With PET-MAD-S 1.6+D3(BJ) (machine-learned potential), we obtain for IAtCl$_2$ (P$\bar{1}$) a Hill shear modulus of 6.02 GPa, a Young's modulus (Voigt–Reuss–Hill average) of 15.22 GPa and a ν$_{VRH}$ of 0.264.
Calculations on RbAuTeSe2 (C2/c) with PET-OMat-S+D3(BJ) (machine-learned potential) yield a Hill shear modulus of 9.87 GPa, a Young's modulus (Voigt–Reuss–Hill average) of 25.70 GPa, a ν$_{VRH}$ of 0.302, a longitudinal wave velocity of the polycrystalline aggregate of 2.360 km s⁻¹, a S-wave velocity of the polycrystalline material of 1.257 km s⁻¹ and an elastic-constant Debye temperature T$_D$ of 134.2 K.
With PET-OMat-S (machine-learned potential), we obtain for intermetallic FeRu$_2$Co$_2$Pt$_4$ (Cm) a Hill shear modulus of 101.7 GPa, a Young's modulus (Voigt–Reuss–Hill average) of 220.0 GPa, a ν$_{VRH}$ of 0.082, a longitudinal wave velocity of the polycrystalline aggregate of 3.804 km s⁻¹, a S-wave velocity of the polycrystalline material of 2.567 km s⁻¹ and an elastic-constant Debye temperature T$_D$ of 347.6 K.
Calculations on MgGeTeO$_6$ (P312) with r2SCAN yield a Hill shear modulus of 80.99 GPa, a Young's modulus (Voigt–Reuss–Hill average) of 203.8 GPa, an elastic tensor component C$_{11}$ of 336.8 GPa, an elastic tensor component C$_{12}$ of 134.9 GPa and an elastic tensor component C$_{13}$ of 60.51 GPa.
With PET-OMat-S (machine-learned potential), we obtain for titanium niobium antimonide (TiNbSb) (I4/mmm) a Hill shear modulus of 36.88 GPa, a Young's modulus (Voigt–Reuss–Hill average) of 100.4 GPa, a relative total energy (I4mm phase taken as zero) of -68.44 meV per atom and a ν$_{VRH}$ of 0.361.
With PET-OMat-S (machine-learned potential), we obtain for Zr2BAs (Cmcm) a Hill shear modulus of 57.57 GPa, a Young's modulus (Voigt–Reuss–Hill average) of 148.2 GPa, a ν$_{VRH}$ of 0.288, a longitudinal wave velocity of the polycrystalline aggregate of 5.422 km s⁻¹, a S-wave velocity of the polycrystalline material of 2.961 km s⁻¹ and an elastic-constant Debye temperature T$_D$ of 382.7 K.
Calculations on cesium indium bismuth hydride (CsInBiH) (P3m1) with MACE-MPA-0 (machine-learned potential) yield a Hill shear modulus of 10.75 GPa, a Young's modulus (Voigt–Reuss–Hill average) of 27.66 GPa, an elastic tensor component C$_{11}$ of 43.47 GPa, an elastic tensor component C$_{12}$ of 17.58 GPa, an elastic tensor component C$_{13}$ of 15.16 GPa and an elastic tensor component C$_{33}$ of 22.99 GPa.
Calculations on intermetallic RhAg$_3$Cu$_4$ (Pmm2) with PET-OMat-S (machine-learned potential) yield a Hill shear modulus of 34.72 GPa, a Young's modulus (Voigt–Reuss–Hill average) of 95.35 GPa, a ν$_{VRH}$ of 0.373, a longitudinal wave velocity of the polycrystalline aggregate of 4.180 km s⁻¹, a S-wave velocity of the polycrystalline material of 1.880 km s⁻¹ and an elastic-constant Debye temperature T$_D$ of 259.6 K.